{"compound": "polar orthorhombic (Pca21) HfO2 with Sn on 6.25% of the cation sites", "system": "(111) film at +2% biaxial strain, one quasi-random Hf30Sn2O64 cell, uniform polarization reversal with oxygen crossing the cation planes, through Pbcm", "method": "PBEsol", "remark": "the same calculation in r2SCAN+rVV10 missed its lab check; real films switch at far lower fields", "theoretical intrinsic coercivity from the steepest slope of the polarization-reversal path, forward [MV/cm]": 17.5, "intrinsic coercive field from max. dE/dP along the path, backward switching [MV/cm]": 18.1}
{"compound": "Pca21 ZrO2 with S replacing 1.56% of the anions", "system": "stress-free Zr32O63S supercell, uniform ferroelectric switching through the tetragonal phase", "method": "LDA", "remark": "the same calculation in r2SCAN+rVV10 missed its lab check; probably an upper bound; real films switch at far lower fields", "theoretical intrinsic coercivity from the steepest slope of the polarization-reversal path, forward [MV/cm]": 11.1, "intrinsic coercive field from max. dE/dP along the path, backward switching [MV/cm]": 11.2}
{"compound": "Sc,V-codoped polar orthorhombic ZrO2 (Pca2₁) with 3.12% Sc and 3.12% V on the cation sites", "system": "fully relaxed, one Zr30ScVO64 SQS, uniform switching through the tetragonal P4_2/nmc structure", "method": "r²SCAN", "remark": "the same calculation in r2SCAN+rVV10 missed its lab check; probably an upper bound; real films switch at far lower fields", "theoretical intrinsic coercivity from the steepest slope of the polarization-reversal path, forward [MV/cm]": 8.3, "intrinsic coercive field from max. dE/dP along the path, backward switching [MV/cm]": 8.1}
{"compound": "w-Zn0.67Mg0.33O with 8.33% In and 4.17% compensating vacancies on the cation sublattice", "system": "zero stress, single Zn26Mg16In4O48 SQS, homogeneous polarization switching via the nonpolar h-BN-like phase", "method": "LDA", "remark": "the same calculation in r2SCAN+rVV10 missed its lab check; real films switch at far lower fields", "theoretical intrinsic coercivity from the steepest slope of the polarization-reversal path, forward [MV/cm]": 3.1, "intrinsic coercive field from max. dE/dP along the path, backward switching [MV/cm]": 3.0}
{"compound": "wurtzite AlN with Mg on 25% of the cation sites and Sn on 25% of the cation sites", "system": "stress-free, one quasi-random Al24Mg12Sn12N48 cell, uniform polarization reversal through the layered hexagonal structure", "method": "PBEsol", "remark": "the same calculation in r2SCAN+rVV10 missed its lab check; real films switch at far lower fields", "theoretical intrinsic coercivity from the steepest slope of the polarization-reversal path, forward [MV/cm]": 22.0, "intrinsic coercive field from max. dE/dP along the path, backward switching [MV/cm]": 21.0}
{"compound": "Pca2₁ Hf0.5Zr0.5O2 with 12.5% Ti on the cation sites", "system": "biaxially strained (+2%) (111) film, single Hf14Zr14Ti4O64 SQS, coherent polarization reversal, O-crossing path through Pbcm (cation planes traversed)", "method": "r2SCAN+rVV10", "remark": "this method missed its lab check; real films switch at far lower fields", "theoretical intrinsic coercivity from the steepest slope of the polarization-reversal path, forward [MV/cm]": 13.1, "intrinsic coercive field from max. dE/dP along the path, backward switching [MV/cm]": 14.2}
{"compound": "polar orthorhombic (Pca21) ZrO2 with Y on 6.25% of the cation sites and W on 3.12% of the cation sites", "system": "stress-free, one quasi-random Zr29Y2WO64 cell, uniform polarization reversal with oxygen crossing the cation planes, through Pbcm", "method": "r²SCAN", "remark": "the same calculation in r2SCAN+rVV10 missed its lab check; real films switch at far lower fields", "theoretical intrinsic coercivity from the steepest slope of the polarization-reversal path, forward [MV/cm]": 14.9, "intrinsic coercive field from max. dE/dP along the path, backward switching [MV/cm]": 14.8}
{"compound": "ZnO (wurtzite), Li content 16.7% and In content 16.7% of cation sites", "system": "zero stress, single Zn32Li8In8O48 SQS, homogeneous polarization switching via the nonpolar h-BN-like phase", "method": "LDA", "remark": "the same calculation in r2SCAN+rVV10 missed its lab check; real films switch at far lower fields", "theoretical intrinsic coercivity from the steepest slope of the polarization-reversal path, forward [MV/cm]": 9.1, "intrinsic coercive field from max. dE/dP along the path, backward switching [MV/cm]": 8.0}
{"compound": "GaN (wurtzite), Be content 16.7% and Hf content 16.7% of cation sites", "system": "zero stress, single Ga32Be8Hf8N48 SQS, homogeneous polarization switching via the nonpolar h-BN-like phase", "method": "PBEsol", "remark": "the same calculation in r2SCAN+rVV10 missed its lab check; real films switch at far lower fields", "theoretical intrinsic coercivity from the steepest slope of the polarization-reversal path, forward [MV/cm]": 24.0, "intrinsic coercive field from max. dE/dP along the path, backward switching [MV/cm]": 23.5}
{"compound": "polar orthorhombic (Pca21) HfO2 with Y on 6.25% of the cation sites and compensating vacancies on 1.56% of the O sites", "system": "biaxially strained (+3%) (001) film, single Hf30Y2O63 SQS, coherent polarization reversal, O-crossing path through Pbcm (cation planes traversed)", "method": "LDA", "remark": "the same calculation in r2SCAN+rVV10 missed its lab check; real films switch at far lower fields", "theoretical intrinsic coercivity from the steepest slope of the polarization-reversal path, forward [MV/cm]": 16.9, "intrinsic coercive field from max. dE/dP along the path, backward switching [MV/cm]": 16.1}
{"compound": "Sr,Ta-codoped polar orthorhombic ZrO2 (Pca2₁) with 6.25% Sr and 12.5% Ta on the cation sites", "system": "fully relaxed, one Zr26Ta4Sr2O64 SQS, uniform switching through the tetragonal P4_2/nmc structure", "method": "LDA", "remark": "the same calculation in r2SCAN+rVV10 missed its lab check; probably an upper bound; the tetragonal structure is distorted; real films switch at far lower fields", "theoretical intrinsic coercivity from the steepest slope of the polarization-reversal path, forward [MV/cm]": 8.8, "intrinsic coercive field from max. dE/dP along the path, backward switching [MV/cm]": 10.1}
{"compound": "Ca,Ta-codoped polar orthorhombic Hf0.5Zr0.5O2 (Pca2₁) with 3.12% Ca and 6.25% Ta on the cation sites", "system": "unstressed, a single quasi-random Zr15Hf14Ta2CaO64 supercell, uniform P reversal in which polar and spacer layers trade places", "method": "r²SCAN", "remark": "the same calculation in r2SCAN+rVV10 missed its lab check; another path to the same state is lower; real films switch at far lower fields", "theoretical intrinsic coercivity from the steepest slope of the polarization-reversal path, forward [MV/cm]": 12.1, "intrinsic coercive field from max. dE/dP along the path, backward switching [MV/cm]": 14.0}
{"compound": "Al,Nb-codoped polar orthorhombic HfO2 (Pca2₁) with 6.25% Al and 6.25% Nb on the cation sites", "system": "(001)-oriented film at 0% epitaxial strain, biaxial, one Hf28Al2Nb2O64 special quasirandom structure, uniform switching through the t-phase", "method": "r2SCAN+rVV10", "remark": "this method missed its lab check; the tetragonal structure is distorted; real films switch at far lower fields", "theoretical intrinsic coercivity from the steepest slope of the polarization-reversal path, forward [MV/cm]": 14.0, "intrinsic coercive field from max. dE/dP along the path, backward switching [MV/cm]": 14.3}
{"compound": "polar orthorhombic (Pca21) HfO2 with Sc on 12.5% of the cation sites and compensating vacancies on 3.12% of the O sites", "system": "(001)-oriented film at -2% epitaxial strain, biaxial, one Hf28Sc4O62 special quasirandom structure, uniform switching through the t-phase", "method": "r2SCAN+rVV10", "remark": "this method missed its lab check; the tetragonal structure is distorted; real films switch at far lower fields", "theoretical intrinsic coercivity from the steepest slope of the polarization-reversal path, forward [MV/cm]": 19.1, "intrinsic coercive field from max. dE/dP along the path, backward switching [MV/cm]": 10.6}
{"compound": "wurtzite GaN with Zn on 16.7% of the cation sites and Hf on 16.7% of the cation sites", "system": "(0001) film at -2% biaxial strain, one quasi-random Ga32Zn8Hf8N48 cell, uniform polarization reversal through the layered hexagonal structure", "method": "r²SCAN", "remark": "the same calculation in r2SCAN+rVV10 missed its lab check; real films switch at far lower fields", "theoretical intrinsic coercivity from the steepest slope of the polarization-reversal path, forward [MV/cm]": 38.2, "intrinsic coercive field from max. dE/dP along the path, backward switching [MV/cm]": 37.4}
{"compound": "Pca21 ZrO2 with Se replacing 1.56% of the anions", "system": "mechanically free Zr32O63Se cell, single-domain switching by way of Pbcm, oxygen traversing the cation layers", "method": "PBEsol", "remark": "the same calculation in r2SCAN+rVV10 missed its lab check; real films switch at far lower fields", "theoretical intrinsic coercivity from the steepest slope of the polarization-reversal path, forward [MV/cm]": 12.5, "intrinsic coercive field from max. dE/dP along the path, backward switching [MV/cm]": 12.5}
{"compound": "polar orthorhombic (Pca21) Hf0.5Zr0.5O2 with Zn on 3.12% of the cation sites and compensating vacancies on 1.56% of the O sites", "system": "(001)-oriented film at 0% epitaxial strain, biaxial, one Zr16Hf15ZnO63 special quasirandom structure, uniform switching through the t-phase", "method": "r²SCAN", "remark": "the same calculation in r2SCAN+rVV10 missed its lab check; real films switch at far lower fields", "theoretical intrinsic coercivity from the steepest slope of the polarization-reversal path, forward [MV/cm]": 11.3, "intrinsic coercive field from max. dE/dP along the path, backward switching [MV/cm]": 10.2}
{"compound": "N/F anion-codoped Pca21 HfO2, N on 1.56% and F on 1.56% of the anion sublattice", "system": "stress-free Hf32O62NF supercell, uniform ferroelectric switching through the tetragonal phase", "method": "r2SCAN+rVV10", "remark": "this method missed its lab check; real films switch at far lower fields", "theoretical intrinsic coercivity from the steepest slope of the polarization-reversal path, forward [MV/cm]": 19.7, "intrinsic coercive field from max. dE/dP along the path, backward switching [MV/cm]": 18.4}
{"compound": "polar orthorhombic (Pca21) Hf0.75Zr0.25O2 with Gd on 6.25% of the cation sites and compensating vacancies on 1.56% of the O sites", "system": "unstressed, a single quasi-random Hf23Zr7Gd2O63 supercell, uniform P reversal in which polar and spacer layers trade places", "method": "r2SCAN+rVV10", "remark": "this method missed its lab check; real films switch at far lower fields", "theoretical intrinsic coercivity from the steepest slope of the polarization-reversal path, forward [MV/cm]": 12.2, "intrinsic coercive field from max. dE/dP along the path, backward switching [MV/cm]": 9.3}
{"compound": "Al0.67Sc0.33N (wurtzite), Zn content 4.17% and Si content 4.17% of cation sites", "system": "zero stress, single Al28Sc16Si2Zn2N48 SQS, homogeneous polarization switching via the nonpolar h-BN-like phase", "method": "r²SCAN", "remark": "the same calculation in r2SCAN+rVV10 missed its lab check; real films switch at far lower fields", "theoretical intrinsic coercivity from the steepest slope of the polarization-reversal path, forward [MV/cm]": 13.2, "intrinsic coercive field from max. dE/dP along the path, backward switching [MV/cm]": 13.4}
{"compound": "polar orthorhombic (Pca21) ZrO2 with Lu on 6.25% of the cation sites and compensating vacancies on 1.56% of the O sites", "system": "biaxially strained (-2%) (001) film, single Zr30Lu2O63 SQS, coherent polarization reversal, O-crossing path through Pbcm (cation planes traversed)", "method": "PBEsol", "remark": "the same calculation in r2SCAN+rVV10 missed its lab check; real films switch at far lower fields", "theoretical intrinsic coercivity from the steepest slope of the polarization-reversal path, forward [MV/cm]": 17.8, "intrinsic coercive field from max. dE/dP along the path, backward switching [MV/cm]": 17.5}
{"compound": "polar orthorhombic (Pca21) Hf0.5Zr0.5O2 with Y on 6.25% of the cation sites and H on 3.12% of the anion sites", "system": "stress-free, one quasi-random Hf15Zr15Y2O62H2 cell, uniform polarization reversal with oxygen crossing the cation planes, through Pbcm", "method": "LDA", "remark": "the same calculation in r2SCAN+rVV10 missed its lab check; real films switch at far lower fields", "theoretical intrinsic coercivity from the steepest slope of the polarization-reversal path, forward [MV/cm]": 15.6, "intrinsic coercive field from max. dE/dP along the path, backward switching [MV/cm]": 15.5}
{"compound": "polar orthorhombic (Pca21) Hf0.5Zr0.5O2 with Mg on 3.12% of the cation sites and compensating vacancies on 1.56% of the O sites", "system": "(001) film at +1% biaxial strain, one quasi-random Zr16Hf15MgO63 cell, uniform polarization reversal with the polar and spacer layers swapping roles", "method": "r2SCAN+rVV10", "remark": "this method missed its lab check; real films switch at far lower fields", "theoretical intrinsic coercivity from the steepest slope of the polarization-reversal path, forward [MV/cm]": 24.1, "intrinsic coercive field from max. dE/dP along the path, backward switching [MV/cm]": 30.1}
{"compound": "polar orthorhombic (Pca21) ZrO2 with Er on 6.25% of the cation sites and compensating vacancies on 1.56% of the O sites", "system": "(001) film at 0% biaxial strain, one quasi-random Zr30Er2O63 cell, uniform polarization reversal with oxygen crossing the cation planes, through Pbcm", "method": "r²SCAN", "remark": "the same calculation in r2SCAN+rVV10 missed its lab check; real films switch at far lower fields", "theoretical intrinsic coercivity from the steepest slope of the polarization-reversal path, forward [MV/cm]": 16.1, "intrinsic coercive field from max. dE/dP along the path, backward switching [MV/cm]": 15.4}
{"compound": "Pca2₁ Hf0.5Zr0.5O2 with 6.25% Sn on the cation sites", "system": "(001)-oriented film at -2% epitaxial strain, biaxial, one Hf15Zr15Sn2O64 special quasirandom structure, uniform switching through the t-phase", "method": "r²SCAN", "remark": "the same calculation in r2SCAN+rVV10 missed its lab check; real films switch at far lower fields", "theoretical intrinsic coercivity from the steepest slope of the polarization-reversal path, forward [MV/cm]": 14.2, "intrinsic coercive field from max. dE/dP along the path, backward switching [MV/cm]": 16.8}
{"compound": "polar orthorhombic (Pca21) Hf0.5Zr0.5O2 with La on 6.25% of the cation sites and Ta on 6.25% of the cation sites", "system": "(001) film at +2% biaxial strain, one quasi-random Hf14Zr14La2Ta2O64 cell, uniform polarization reversal with the polar and spacer layers swapping roles", "method": "r2SCAN+rVV10", "remark": "this method missed its lab check; the path passes a structure below both polar states; real films switch at far lower fields", "theoretical intrinsic coercivity from the steepest slope of the polarization-reversal path, forward [MV/cm]": 17.9, "intrinsic coercive field from max. dE/dP along the path, backward switching [MV/cm]": 22.8}
{"compound": "polar orthorhombic (Pca21) HfO2 with Al on 12.5% of the cation sites and compensating vacancies on 3.12% of the O sites", "system": "biaxially strained (-2%) (111) film, single Hf28Al4O62 SQS, coherent polarization reversal, O-crossing path through Pbcm (cation planes traversed)", "method": "LDA", "remark": "the same calculation in r2SCAN+rVV10 missed its lab check; a more distorted form of the stress-free polar phase is lower; real films switch at far lower fields", "theoretical intrinsic coercivity from the steepest slope of the polarization-reversal path, forward [MV/cm]": 16.0, "intrinsic coercive field from max. dE/dP along the path, backward switching [MV/cm]": 17.1}
{"compound": "polar orthorhombic (Pca21) Hf0.5Zr0.5O2 with Li on 6.25% of the cation sites and compensating vacancies on 4.69% of the O sites", "system": "fully relaxed, one Hf15Zr15Li2O61 SQS, uniform switching through the tetragonal P4_2/nmc structure", "method": "r2SCAN+rVV10", "remark": "this method missed its lab check; the polar phase is strongly distorted; real films switch at far lower fields", "theoretical intrinsic coercivity from the steepest slope of the polarization-reversal path, forward [MV/cm]": 4.2, "intrinsic coercive field from max. dE/dP along the path, backward switching [MV/cm]": 3.3}
{"compound": "wurtzite AlN:Mg,Zr (25 cation% Mg, 25 cation% Zr, substituted only in every second basal plane)", "system": "stress-free conditions, Al24Mg12Zr12N48 computational cell, concerted polarization reversal of the whole cell via the layered hexagonal geometry", "method": "r2SCAN+rVV10", "remark": "this method missed its lab check; real films switch at far lower fields", "theoretical intrinsic coercivity from the steepest slope of the polarization-reversal path, forward [MV/cm]": 10.8, "intrinsic coercive field from max. dE/dP along the path, backward switching [MV/cm]": 10.9}
{"compound": "wurtzite ZnS with Mg on 41.7% of the cation sites", "system": "stress-free, one quasi-random Zn28Mg20S48 cell, uniform polarization reversal through the layered hexagonal structure", "method": "PBEsol", "remark": "the same calculation in r2SCAN+rVV10 missed its lab check; real films switch at far lower fields", "theoretical intrinsic coercivity from the steepest slope of the polarization-reversal path, forward [MV/cm]": 26.9, "intrinsic coercive field from max. dE/dP along the path, backward switching [MV/cm]": 27.0}
{"compound": "polar orthorhombic (Pca21) Hf0.5Zr0.5O2 with Ba on 3.12% of the cation sites and compensating vacancies on 1.56% of the O sites", "system": "biaxially strained (+2%) (001) film, single Zr16Hf15BaO63 SQS, coherent polarization reversal, O-crossing path through Pbcm (cation planes traversed)", "method": "PBEsol", "remark": "the same calculation in r2SCAN+rVV10 missed its lab check; real films switch at far lower fields", "theoretical intrinsic coercivity from the steepest slope of the polarization-reversal path, forward [MV/cm]": 15.9, "intrinsic coercive field from max. dE/dP along the path, backward switching [MV/cm]": 15.8}